First-principles data

Formula & Symmetry & Theory & Result \\
\hline
tetragonal Ba$_{2}$Ag$_{3}$AuBi$_{4}$ & P$\bar{4}$m2 & r2SCAN+rVV10 & Ba 5p electron count per atom (filled states) 6.0; occupied Ba 5p band center relative to the Fermi level -14.01 eV; Ag 4d electron count per atom (filled states) 9.8; occupied Ag 4d band center relative to the Fermi level -4.98 eV; Au 5d electron count per atom (filled states) 9.8; occupied Au 5d band center relative to the Fermi level -4.36 eV \\
monoclinic C$_{16}$H$_{14}$CdN$_{4}$O$_{2}$Se$_{2}$ & P2$_{1}$/c & r2SCAN+rVV10 & elastic stiffness C44 3.6 GPa; elastic stiffness C55 13.8 GPa; elastic stiffness C66 6.7 GPa; elastic stiffness C15 13.2 GPa; elastic stiffness C25 -1.2 GPa; elastic stiffness C35 5.0 GPa \\
tetragonal Ce$_{3}$SiN$_{5}$ & I4/mcm & r2SCAN & E$_{f}$ -1.59 eV/atom \\
tetragonal Be$_{2}$SnGeAs$_{4}$ & I$\bar{4}$ & r2SCAN & energy offset between the first and second valence bands 0.00 eV \\
monoclinic Ba$_{6}$O$_{5}$F & C2/m & r2SCAN & closest Ba–O contact distance 2.67 Å; closest Ba–F contact distance 2.84 Å \\
monoclinic V$_{2}$Rh$_{6}$Pt & C2/m & r2SCAN & real part ε$_{1}$ of the complex permittivity for 633 nm light -22; ε$_{2}$ at 633 nm 53 \\
orthorhombic LaCuZn$_{2}$Ga & Imm2 & r2SCAN & La 5d electron count per atom (filled states) 2.5; occupied La 5d band center relative to the Fermi level -2.05 eV; La 4f electron count per atom (filled states) 0.2; occupied La 4f band center relative to the Fermi level -1.53 eV; Cu 3d electron count per atom (filled states) 9.7; occupied Cu 3d band center relative to the Fermi level -3.12 eV \\
triclinic YPdF$_{6}$ & P$\bar{1}$ & r2SCAN & bulk modulus B 19 GPa \\